DFT results

| Compound | Symmetry | Case | Theory | Remark | Result |
|---|---|---|---|---|---|
| diamond cubic Si | Fd-3m | Ga on Si's site next to Pt on Si's site, net spin 0 μB at charge +1 and 1 μB at charge 0 | r²SCAN + one-dimensional multiphonon theory with HSE06 coupling | such values missed their lab check badly, and real capture can be far faster | direct non-radiative multiphonon capture cross-section for holes at room temperature, defect initially in charge state 0 1.6e-15 cm² |
| 3C-SiC | F-43m | interstitial Pd | HSE06 | - | minimum Pd–C interatomic distance in charge state +2 1.86 Å; minimum Pd–C interatomic distance in charge state +1 1.96 Å; minimum Pd–C interatomic distance in charge state 0 2.07 Å |
| MoOBr⁺ + Br + 2e⁻ channel in electron ionization of gaseous MoOBr2 | - | - | ωB97M-V//ωB97X-D3(BJ) | not checked against measurements | thermodynamic threshold (T = 0 K) 11.89 eV |
| Zr_Ni at the Σ5 (310)[001] STGB of CsCl-type NiAl | - | one solute atom per 0.78 nm² | RPBE | not checked against measurements | E_seg,min (from a substitutional site in bulk NiAl, negative if bound) -2.26 eV |